{"formula": "Ta5W", "sg": "Cmmm", "xc": "r2SCAN+SOC", "volume [Å³ per atom]": 17.6}